Within HISS, V_O near the HfSiO4/Si(001) interface (0.7 Å on the HfSiO4 side of interface 2, the lower Si(001)/HfSiO4 interface, site bonded to 2 Hf, 1 Si) (remark: one site in one model; shallow levels aren't counted; a lower structure may be missing) is found to have a stable charge with the Fermi level at the VBM of Si of 2 e and a stable charge with the Fermi level at the CBM of Si of 0.00 e. interstitial H near the interfaces of ZrO2 over SiO2 on Si(001) (0.7 Å into the amorphous SiO2 from interface 1, the upper (001) face of Si against SiO2, bonded to 2 Si at charge +1, bonded to 1 Zr at charge -1) was studied in HISS (remark: one site in one model; shallow levels aren't counted; its depth differs with its charge), where its stable charge with the Fermi level at the VBM of Si equals 1 e and its stable charge with the Fermi level at the CBM of Si equals -1 e. Within TASK, interstitial H near the interface of SiO2 on Si(111) (0.8 Å into the amorphous SiO2 from interface 2, bonded to 1 O at charge +1, bonded to 1 Si at charge -1) (remark: one site in one model; shallow levels aren't counted; its rebonding leaves an atom further out short of a bond) is found to have a stable charge with the Fermi level at the VBM of Si of 1 e and a stable charge with the Fermi level at the CBM of Si of -1 e. Within TASK, an O vacancy with added F near the Si4O5N2/Si(001) interface (d_int = 0.6 Å (in a-Si4O5N2, from interface #1)) (remark: one site in one model; shallow levels aren't counted) is found to have a stable charge with the Fermi level at the VBM of Si of 1 e and a stable charge with the Fermi level at the CBM of Si of -1 e. Within HISS, interstitial H near the interface of Si2N2O on Si(001) (5.6 Å into the Si from interface 1, bonded to 2 Si at charge +1, bonded to 1 Si at charge -1) (remark: one site in one model; shallow levels aren't counted; its depth differs with its charge) is found to have a stable charge with the Fermi level at the VBM of Si of 1 e and a stable charge with the Fermi level at the CBM of Si of -1 e. Within TASK, the S-decorated Si dangling-bond defect (two Si-Si back bonds, one Si-O back bond) close to the Si(001)-HfO2 interface (depth 0.5 Å in the Si, upper (001) face against HfO2, interface 1) (remark: one site in one model; shallow levels aren't counted; a lower structure may be missing; the passivant also bonds to other atoms; the defect moves or rebonds away from this site) is found to have a stable charge with the Fermi level at the VBM of Si of 1 e and a stable charge with the Fermi level at the CBM of Si of -1 e. a Si vacancy near the interface of Al2O3 on Si(001) (3.0 Å into the Si from interface 2, the lower (001) face of Si against Al2O3, at a site bonded to 4 Si) was studied in HISS (remark: one site in one model; shallow levels aren't counted; a nearby site is lower; a lower state of another sort isn't counted; includes a wider rearrangement of the stack; a broken-symmetry spin state), where its stable charge with the Fermi level at the VBM of Si equals 1 e and its stable charge with the Fermi level at the CBM of Si equals -2 e.